## Mo5B2Si in I4/mcm, at 10 GPa
vdW-DF2 results
density of states N(E) averaged over approximately E$_F$ ± 0.4 eV: 0.616 states/eV per atom

## MnZn$_4$ in Im-3m, +2% uniaxial strain parallel to [001]
PW91 results
remark: not the ground state; doubtful
density of states N(E) averaged over approximately E$_F$ ± 0.4 eV: 0.750 states/eV per atom

## CoNiGe$_4$ in P4/nmm
DFT (r2SCAN) results
density of states N(E) averaged over approximately E$_F$ ± 0.4 eV: 0.366 states/eV per atom

## WTi$_3$O$_8$ in Cm, -1.6% equibiaxial strain in (001)
PBEsol+U results
density of states N(E) averaged over approximately E$_F$ ± 0.4 eV: 0.198 states/eV per atom